DFT results

Ni2Pd3 in I4/mmm by r2SCAN -> dω/dP of the highest-frequency Γ-point mode 3.11 cm⁻¹ per GPa, −∂ln ω/∂ln V of the highest-frequency phonon at Γ 2.31, pressure slope dν/dP of the highest-wavenumber Raman band 2.97 cm⁻¹ per GPa, lowest mode Grüneisen parameter among Γ-point phonons above 50 cm⁻¹ 1.56, bulk modulus B under hydrostatic conditions 174 GPa, frequency of the highest optical mode at q = 0 neglecting LO–TO splitting 234 cm⁻¹
cotunnite-type ZrO2 in Pnma by r2SCAN -> dω/dP of the highest-frequency Γ-point mode 2.96 cm⁻¹ per GPa, −∂ln ω/∂ln V of the highest-frequency phonon at Γ 1.01, pressure slope dν/dP of the highest-wavenumber Raman band 4.36 cm⁻¹ per GPa, lowest mode Grüneisen parameter among Γ-point phonons above 50 cm⁻¹ 0.58, bulk modulus B under hydrostatic conditions 236 GPa, frequency of the highest optical mode at q = 0 neglecting LO–TO splitting 691 cm⁻¹ [experimental value: ZrO2 (monoclinic, P21/c): highest zone-centre phonon 757 cm⁻¹ (highest Raman-active mode, Raman spectroscopy)]